Calculations on substitutional nitrogen in lonsdaleite (carbon) (site fraction 1/72) with r2SCAN meta-GGA yield a cell parameter a of 2.508 Å, a unit cell dimension c of 4.164 Å, an avg. dopant–NN distance (4 neighbors) of 1.596 Å and a relative change in mean atomic volume of 0.248 %.
With MEAM (force field), we obtain for the (110) facet of B2 iron monoaluminide (8.2 Å slab) a surface energy per unit area of 1.67 J m-2.
With PET-OMAD-S+D3(BJ) (machine-learned potential), we obtain for a neutral Ge-on-Sn antisite (next to 1 Ge and 3 Si) in Sn3Ge4Si3 (R3m) (30-atom cell, from the pure elements) a defect formation enthalpy ΔH_f of -0.18 eV.
With r2SCAN meta-GGA, we obtain for the (001) facet of γ-tin(II) fluoride (10.2 Å slab) a valence band maximum below the vacuum level of 5.69 eV.
Calculations on the (110) facet of AuCoFe₂ (Pmmm, No. 47) (4.3 Å slab) with MACE-MPA-0 (machine-learned potential) yield a surface energy per unit area of 1.38 J m-2.
With GGA-PBE, we obtain for the (110) surface of TaWMo (I4mm) (4.5 Å film) an E_vac − E_F of 4.16 eV.
Calculations on the (112̄0) facet of In₂CTe (R3m, No. 160) (3.9 Å slab) with GGA-PBE yield an electron affinity (EA) of 3.67 eV.
Calculations on PtPdGe₂ (Pmc2₁, No. 26) with LAK yield a calculated band-gap energy of 0.00 eV.
With optB86b-vdW, we obtain for arsenic on the selenium site (site 3 of 4) in In₂TeSe (P1, No. 1) (site fraction 1/8) a calculated electronic gap between occupied and empty levels of 0.000 eV.
With GGA-PBE, we obtain for neutral antisite aluminum on the gallium sublattice in Ga₂BAl₃N₆ (P31m, No. 157) (36-atom supercell, referenced to the pure elements) (remark: doubtful: it includes the strain energy of another functional's geometry) a defect formation enthalpy ΔH_f of -1.87 eV.
With GGA-PBE, we obtain for the (010) facet of VHfO₄ (Cmmm, No. 65) (6.7 Å slab) (remark: doubtful) a total magnetic moment per atom of 0.17 μB per atom.
With GGA-PBE, we obtain for a neutral P-on-As antisite (site 2 of 2) in In4GaP3As2 (Cm) (30-atom cell) an average displacement of first-nearest-neighbor atoms away from the defect site of -0.067 Å and a maximum host-atom displacement of 0.072 Å.